Computed values

BaAgNbS<sub>4</sub> (P2<sub>1</sub>/m); r2SCAN+rVV10; hole effective mass at 6 degrees from the direction perpendicular to the bc plane 1.0 m₀; hole mass along the b-axis 2.1 m₀; effective mass of holes at 6° to the c-axis 2.8 m₀
C<sub>14</sub>H<sub>18</sub>ClN<sub>3</sub>O<sub>4</sub> (P-1); r2SCAN+rVV10; valence-band hole effective mass at an angle of 9° to a 12 m₀
KAuO<sub>2</sub> (Cmcm); DFT-r2SCAN; hole effective mass along the c axis 1.1 m₀; hole mass along the b-axis 6.5 m₀; effective hole mass parallel to a 27 m₀
Zn3SbBr3 (Pm); r2SCAN+rVV10; hole mass along the b-axis 0.12 m₀; hole mass along an axis tilted 18° from [10−1] 1.9 m₀; hole mass along an axis tilted 19° from [101] 2.2 m₀
Rb<sub>3</sub>Ag<sub>2</sub>HAs<sub>4</sub>O<sub>14</sub> (P-1); DFT-r2SCAN; effective hole mass parallel to a 1.6 m₀
Ba2Gd2Si4O13 (C2/c); DFT-r2SCAN; hole mass along the b-axis 6.3 m₀; effective hole mass parallel to a 8.7 m₀
Ra2PdH6 (Cmce); DFT-r2SCAN; hole effective mass along the c axis 0.63 m₀; hole mass along the b-axis 0.64 m₀
Rb<sub>2</sub>MoF<sub>6</sub> (P-3m1); r2SCAN+U; m* of holes parallel to the (001) plane 14 m₀; hole effective mass along the c axis 20 m₀
Rb4Y3NpS8 (R-3m); r2SCAN+rVV10; m* of holes parallel to the (001) plane 1.5 m₀; hole effective mass along the c axis 27 m₀
CsTl2Mn3Cl9 (R-3m); r2SCAN+U+rVV10; m* of holes parallel to the (001) plane 4.6 m₀
CrPSe3 (Pnma); r2SCAN+rVV10; hole mass along the b-axis 0.68 m₀; effective hole mass parallel to a 0.68 m₀; hole effective mass along the c axis 5.3 m₀
BaMn(CO<sub>3</sub>)<sub>2</sub> (R-3); r2SCAN+U; m* of holes parallel to the (001) plane 2.0 m₀; hole effective mass along the c axis 9.6 m₀
KAlVBr6 (P-31c); r2SCAN+U+rVV10; m* of holes parallel to the (001) plane 11 m₀
ZnSO<sub>4</sub>·H<sub>2</sub>O (C2/c); DFT-r2SCAN; effective mass of holes at 7° to the c-axis 1.7 m₀; hole mass along the b-axis 1.9 m₀; hole effective mass at 7 degrees from the direction perpendicular to the bc plane 12 m₀
NdI2Br (C2/m); r2SCAN+rVV10; hole mass along an axis tilted 2° from [101] 0.62 m₀; hole mass along the b-axis 2.7 m₀; hole mass along an axis tilted 5° from [10−1] 2.8 m₀
C15H11FO (Cc); r2SCAN+rVV10; hole effective mass along the c axis 5.1 m₀; hole mass along the b-axis 23 m₀
C9H10Cl2CuN2 (P-1); r2SCAN+rVV10; hole effective mass m<sub>h</sub>* at 9° from [010] 19 m₀; hole mass along an axis tilted 26° from [10−1] 35 m₀
NaAgHfF<sub>6</sub> (P-31c); DFT-r2SCAN; m* of holes parallel to the (001) plane 14 m₀; hole effective mass along the c axis 14 m₀
CaAl<sub>2</sub>O<sub>4</sub> (P6<sub>3</sub>); DFT-r2SCAN; m* of holes parallel to the (001) plane 7.0 m₀; hole effective mass along the c axis 2.0 m₀
BaCaSiO4 (P21/m); DFT-r2SCAN; hole mass along the b-axis 2.5 m₀; [101] hole mass 4.2 m₀; hole mass along an axis tilted 15° from [10−1] 29 m₀
CuF<sub>2</sub> (Cmmm); DFT-r2SCAN; effective hole mass parallel to a 2.8 m₀; hole mass along the b-axis 3.5 m₀; hole effective mass along the c axis 6.6 m₀
TlTcHBr6 (P1); r2SCAN+rVV10; m<sub>h</sub>* (19° from b*) 3.1 m₀; effective mass of holes at 15° to the c-axis 8.1 m₀; valence-band hole effective mass at an angle of 15° to a 18 m₀
Ca<sub>3</sub>TeO<sub>6</sub> (R3); DFT-r2SCAN; m* of holes parallel to the (001) plane 4.0 m₀; hole effective mass along the c axis 10 m₀
AlSiPS (P3m1); r2SCAN+rVV10; m* of holes parallel to the (001) plane 3.4 m₀; hole effective mass along the c axis 0.22 m₀